LAK on r²SCAN geometries gives an H atom (of a hydroxyl; nearest O at 0.964 and 2.33 Å; its O has Ga at 1.87 Å (which has 5 O), Ga at 1.98 Å (5 O)) at interstitial H (charge +1; as a hydroxyl; nearest metals Ga at 2.5 Å, Ga at 2.5 Å, Ga at 2.8 Å, Ga at 2.8 Å and In at 3.0 Å) in amorphous 1:4:1 indium-gallium-zinc oxide (remark: such values missed their lab check, which had only other elements; a learned potential made the glass) a nuclear quadrupole coupling constant C_Q of ²H of 0.305 MHz and a quadrupole asymmetry parameter η of 0.04.